DFT results

The etch step (*Si)3SiCl + Br(g) → (*Si)2SiBrCl + *Si• (Br• breaking the Si-Si back bond) on Cl-terminated Si(111) with one Cl per top-layer Si atom (lateral cell area of 1.15 nm²) was studied in rev-vdW-DF2//r2SCAN+rVV10 (remark: not checked against measurements; without the halogen atom's spin-orbit coupling), where its adsorption energy E_ads prior to reaction, with negative values for exothermic adsorption equals -0.30 eV and its reaction energy relative to the separated reactants equals 0.29 eV.